{"formula": "Al18W2Sc2Th", "sg": "Fd-3m", "xc": "r²SCAN", "density ρ [g/cm3]": 4.99, "signed distance to the hull of all other phases (positive above) [meV per atom]": 51, "cohesive energy [eV per atom]": 4.39, "DOS at the Fermi level [per eV per atom]": 0.48}